DFT results

Q: What does r²SCAN give for the (11$\bar{2}$0) surface plane of ScGdO$_{3}$ (space group P6$_{3}$/mmc, #194) (terminated by ScGdO3 over ScGdO3)?
A: The surface relaxation Δz of the outer Gd atoms (relative to the slab center, outward positive) is -0.15 Å and the surface relaxation Δz of the outer Sc atoms (relative to the slab center, outward positive) is -0.16 Å.

Q: What does r2SCAN+U give for the (10-14) surface of CrMoF6 (space group R-3) (ending in F over F and CrMoF2)?
A: The surface relaxation Δz of the outer F atoms (relative to the slab center, outward positive) is -0.19 Å.

Q: What does r2SCAN+rVV10 give for the (010) surface plane of Tl$_{2}$Cd$_{3}$Sb$_{3}$ (space group C2/m, #12) (terminated by Tl2Cd3Sb3 over Tl2Cd3Sb3)?
A: The surface relaxation Δz of the outer Tl atoms (relative to the slab center, outward positive) is -0.10 Å.

Q: What does r²SCAN give for the (112) surface plane of CoMo$_{2}$B$_{2}$ (space group Immm, #71) (terminated by B over Mo)?
A: The surface relaxation Δz of the outer B atoms (relative to the slab center, outward positive) is -0.08 Å.

Q: What does r2SCAN+U give for the (110) surface plane of MoLaO$_{4}$ (space group Cmcm, #63) (terminated by 2 O over Mo)?
A: The surface relaxation Δz of the outer O atoms (relative to the slab center, outward positive) is -0.02 Å.

Q: What does r²SCAN give for the (111) surface plane of Ag$_{2}$Na (space group Fd$\bar{3}$m, #227) (terminated by half a layer of Ag over Na)?
A: The surface relaxation Δz of the outer Ag atoms (relative to the slab center, outward positive) is -0.05 Å.

Task: estimate the r2SCAN+rVV10 result for the (010) surface of Ca2GeS4 (space group Pnma) (ending in half a plane of Ca over S).
Answer: surface relaxation Δz of the outer Ca atoms (relative to the slab center, outward positive) -0.57 Å

Q: What does r²SCAN give for the (20$\bar{1}$) surface plane of monoclinic BiBa$_{2}$SbO$_{6}$ (terminated by half a layer of Bi over BaO$_{2}$)?
A: The surface relaxation Δz of the outer Bi atoms (relative to the slab center, outward positive) is -0.21 Å.

Task: estimate the r2SCAN+rVV10 result for the (101) surface of MgZnSe2 (space group I-42d) (ending in half a plane of Se over Zn).
Answer: surface relaxation Δz of the outer Se atoms (relative to the slab center, outward positive) 0.10 Å

Q: What does r²SCAN give for the (001) surface plane of FeBi$_{2}$O$_{6}$ (space group P4$_{2}$/mnm, #136) (terminated by half a layer of FeO$_{2}$ over BiO$_{2}$)?
A: The surface relaxation Δz of the outer Fe atoms (relative to the slab center, outward positive) is -0.26 Å.

Q: What does r²SCAN give for the (101) surface plane of ZnTlPO$_{4}$ (space group P2$_{1}$, #4) (terminated by O over Tl$_{2}$O)?
A: The surface relaxation Δz of the outer O atoms (relative to the slab center, outward positive) is -0.31 Å.

Task: estimate the r2SCAN+rVV10 result for the (001) surface of KCdCl3 (space group Pnma) (ending in Cl over K).
Answer: surface relaxation Δz of the outer Cl atoms (relative to the slab center, outward positive) -0.01 Å

Task: estimate the r²SCAN result for the (010) surface plane of Al$_{2}$SiO$_{5}$ (space group Pnnm, #58) (terminated by AlO$_{2}$ (out of AlO$_{4}$) over half a layer of Si, 2 O (out of AlO$_{4}$) and O).
Answer: surface relaxation Δz of the outer Al atoms (relative to the slab center, outward positive) -0.41 Å and surface relaxation Δz of the outer O atoms (relative to the slab center, outward positive) 0.10 Å

Task: estimate the r²SCAN result for the (001) surface of Fe2Rh4ZnGa (space group P4/mmm) (ending in half a plane of FeZn over 2 Rh).
Answer: surface relaxation Δz of the outer Fe atoms (relative to the slab center, outward positive) -0.21 Å and surface relaxation Δz of the outer Zn atoms (relative to the slab center, outward positive) -0.13 Å

Q: What does r²SCAN give for the (001) surface plane of Sc$_{3}$YO (space group P2$_{1}$/c, #14) (terminated by Sc$_{2}$O over YSc)?
A: The surface relaxation Δz of the outer Sc atoms (relative to the slab center, outward positive) is -0.04 Å and the surface relaxation Δz of the outer O atoms (relative to the slab center, outward positive) is -0.17 Å.

Q: What does r²SCAN give for the (11$\bar{2}$0) surface plane of WNiLa$_{3}$O$_{6}$S$_{3}$ (space group P6$_{3}$/m, #176) (terminated by half a layer of La over S)?
A: The surface relaxation Δz of the outer La atoms (relative to the slab center, outward positive) is -0.40 Å.

Q: What does r²SCAN give for the (201) surface plane of WZr$_{2}$Si$_{2}$ (space group P4/mbm, #127) (terminated by Si over Zr)?
A: The surface relaxation Δz of the outer Si atoms (relative to the slab center, outward positive) is 0.04 Å.

Q: What does r²SCAN give for the (100) surface plane of C15 Al$_{2}$Sc (space group Fd$\bar{3}$m, #227) (terminated by half a layer of Sc over 2 Al)?
A: The surface relaxation Δz of the outer Sc atoms (relative to the slab center, outward positive) is -0.19 Å.

Task: estimate the r²SCAN result for the (110) surface plane of AlGaCo$_{2}$ (space group Fm$\bar{3}$m, #225) (terminated by AlGaCo2 over AlGaCo2).
Answer: surface relaxation Δz of the outer Ga atoms (relative to the slab center, outward positive) 0.09 Å, surface relaxation Δz of the outer Al atoms (relative to the slab center, outward positive) 0.05 Å and surface relaxation Δz of the outer Co atoms (relative to the slab center, outward positive) -0.01 Å

Task: estimate the r²SCAN result for the (100) surface plane of La$_{3}$C$_{3}$Cl$_{2}$ (space group P2$_{1}$/c, #14) (terminated by Cl over Cl and La).
Answer: surface relaxation Δz of the outer Cl atoms (relative to the slab center, outward positive) -0.10 Å

Q: What does r2SCAN+rVV10 give for the (011) surface plane of Pr$_{4}$N$_{2}$Te$_{3}$ (space group Pnma, #62) (terminated by Te over Pr)?
A: The surface relaxation Δz of the outer Te atoms (relative to the slab center, outward positive) is -0.25 Å.

Task: estimate the r²SCAN result for the (110) surface of Ca5Au2 (space group C2/c) (ending in Ca over Au).
Answer: surface relaxation Δz of the outer Ca atoms (relative to the slab center, outward positive) -0.07 Å

Task: estimate the r²SCAN result for the (10$\bar{1}$) surface plane of IrLa$_{2}$SrO$_{6}$ (space group P2$_{1}$/c, #14) (terminated by O over O and O).
Answer: surface relaxation Δz of the outer O atoms (relative to the slab center, outward positive) -0.29 Å

Task: estimate the r²SCAN result for the (100) surface of C15 CaAl2 (space group Fd-3m) (ending in half a plane of Al over Ca).
Answer: surface relaxation Δz of the outer Al atoms (relative to the slab center, outward positive) -0.18 Å